Computed values

1. cubic diamond (C), O-Al pair (OC–AlC), charge 0, spin 1/2, about Cs symmetry, nucleus: C with 4 C at 1.53 to 1.55 Å, 2.32 Å from the atom with the most spin, mean of 2 alike: HSE06 A_iso(¹³C) 42.6 MHz, anisotropic ¹³C HFC A_aniso (A∥ = A_iso + 2A_aniso) 5.03 MHz, site spin magnetisation (Voronoi-cell integration) 0.042 electrons, PAW-sphere s spin population of the atom 0.006 electrons, Np↑ − Np↓ in the atom's PAW sphere 0.024 electrons
2. 4H-SiC, P-F pair (PC–FC), 4H polytype, charge +1, spin 1/2, on the quasi-cubic site of C and the quasi-cubic site of C, about C1 symmetry, nucleus: C with 4 Si at 1.86 to 1.90 Å, 1.86 Å from the atom with the most spin: HSE06 A_iso(¹³C) 38.5 MHz, anisotropic ¹³C HFC A_aniso (A∥ = A_iso + 2A_aniso) 4.73 MHz, site spin magnetisation (Voronoi-cell integration) 0.063 electrons, PAW-sphere s spin population of the atom 0.006 electrons, Np↑ − Np↓ in the atom's PAW sphere 0.020 electrons